First-principles data

DD-PBE0 on HSE06 geometries predicts that a Ru-for-Al substitution (Ru_{Al}) in wurtzite aluminium nitride (P6₃mc) (charge +2, spin 1/2, about Cs symmetry, nucleus: Al with 4 N at 1.87 to 1.96 Å, 3.2 Å from the atom with the most spin) (remark: the isotropic part lacks core polarization) has an isotropic ²⁷Al HFCC of 5.00 MHz and a ²⁷Al dipolar hyperfine coupling b (A_∥ = a_iso + 2b) of 2.48 MHz. PBEsol on HSE06 geometries gives the C–C complex (C_{O}–C_{O}) in α-aluminium oxide (R3̄c) (charge -1, spin 1/2, about C1 symmetry, nucleus: Al with 5 O at 1.87 to 2.05 Å and 1 C at 1.92 Å, 2.76 Å from the atom with the most spin) (remark: the isotropic part lacks core polarization) an isotropic ²⁷Al HFCC of 183 MHz and a ²⁷Al dipolar hyperfine coupling b (A_∥ = a_iso + 2b) of 9.02 MHz.